Computed values

When the reaction SiH2(NEt2)2 → SiH2(NEt2)* + NEt2* (dissociative adsorption) on clean buckled-dimer Ge(100)-p(2×2) (1.28 nm² surface cell) is calculated with r2SCAN+rVV10 (remark: crowded by its periodic images), the Si-Ge distance at the transition state (a bond that the reaction forms) is 2.51 Å, the N-Ge distance at the transition state (a bond that the reaction forms) is 2.00 Å, the Si-N distance at the transition state (a bond that the reaction breaks) is 2.26 Å and the lower bound on the transition state's imaginary frequency is 37 cm-1.